Computed values

Q: What does DFT-PBE give for the (110) surface of VMn2Si in Fm-3m (4.0 Å film) (remark: doubtful)?
A: The total magnetic moment per atom is 0.7 μB/atom.